Calculated properties

## ZrNb3C4 in Cmmm, orthorhombic
r2SCAN meta-GGA results
unscreened plasma energy of the conduction electrons: 5.93 eV
lowest-energy plasmon: 17.56 eV
quasi-static Q_LSPR (−ε1/ε2) at 633 nm: 0.03
solar absorptivity of the opaque material: 43 %
visible transmittance T_vis at a film thickness of 10 nm: 45 %
spectral width of the indefinite-permittivity range: 0.00 eV

## ordered Mg0.75Hg0.25Se in Pmn21, orthorhombic
r²SCAN+rVV10 results
linear pressure coefficient of Eg: 66.0 meV/GPa
calculated band gap volume deformation potential: -3.36 eV
calculated dE_g^dir/d ln V: -3.36 eV
K: 51.0 GPa

## TlMnCl4 in Cccm, orthorhombic
r²SCAN+U+rVV10 results
closest Mn–Cl contact distance: 2.27 Å
closest Tl–Cl contact distance: 3.17 Å

## Hf3Ru4Ge in Pmmm, orthorhombic
r2SCAN meta-GGA results
closest Hf–Ru contact distance: 2.68 Å
closest Ru–Ge contact distance: 2.68 Å

## La3Si5 in Cmcm, orthorhombic
r2SCAN meta-GGA results
calculated energy band gap: 0.00 eV

## Ca2HfTaP4 in P2/m
r2SCAN meta-GGA results
Re εr at 633 nm wavelength: 2.7
optical dielectric constant (imaginary part, 633 nm): 11

## AgGaO(SO4) in C2/c, monoclinic
HSE06 hybrid DFT results
calculated lowest direct bandgap: 4.05 eV
calculated band gap in the presence of spin-orbit coupling: 3.88 eV

## Rb2KVF6 in P-1, triclinic
HSE06 hybrid DFT results
calculated energy band gap: 3.68 eV